{"formula": "V₃CrZn₄Mg₂₄O₃₂", "sg": "Fmmm", "xc": "r²SCAN+U, under hydrostatic pressure", "bulk modulus from hydrostatic compression [GPa]": 172}
{"formula": "Pb₂Nb₃Ti₃B", "sg": "P-62m", "xc": "PBEsol", "modulus of elasticity in shear [GPa]": 55, "tensile modulus [GPa]": 143}
{"formula": "Na₉O₇P", "sg": "P-4m2", "xc": "PBEsol", "atomic volume [Å3/atom]": 16.1}
{"formula": "Be₂AsBr", "sg": "I-42d", "xc": "r²SCAN", "atomic volume [Å3/atom]": 18.7}